Formula, Space group, Theory, Remark, Energy of mixing from InGa6P4Sb3 and InGa6N4Sb3 in the Cm structure [meV/atom]
InGa6PN3Sb3, Cm, PET-OMat-S (machine-learned potential), doubtful: the cell and its end members may not have kept one structure, 56.74